When β-Li3AsO4 (+1.2% uniaxial strain along [001]) is calculated with DFT-LDA, the effective mass of electrons is 0.60 m_0.
We ran GLLB-SC on BaH2 (Pnma) and found that its effective mass of electrons is 0.62 m_0.